DFT results

Calculations on Si2ON2 in Cmc21 with r2SCAN yield an electron Fröhlich coupling constant α of 1.09, a large electron polaron binding energy of 129.4 meV, a Fröhlich polaron coupling constant αh of valence-band holes of 2.77, a large hole polaron binding energy of 337.6 meV, a high-frequency dielectric constant ε∞ used in the polaron model of 3.19 and a static dielectric constant used in the polaron calculation of 5.9.
With HSE06+D3, we obtain for orthorhombic InSeCl in Pmmn, no. 59 a theoretical direct band gap of 1.68 eV, a ρ of 5.09 g cm⁻³ and a formation energy ΔEcp relative to the most competing phases of 49 meV per atom. When InSeCl (CdCl2 type, R-3m) is measured, the density is 4.52 g/cm³ (experimental density, not X-ray).
With r2SCAN, we obtain for tetragonal ThSbTe in I4/mmm, no. 139 an intrinsic resistivity at 300 K of 41.7 uOhm cm.
Calculations on orthorhombic CsBeBr3 in Immm, no. 71 with r²SCAN+rVV10 yield a magnetic moment of 0.00 μB per atom.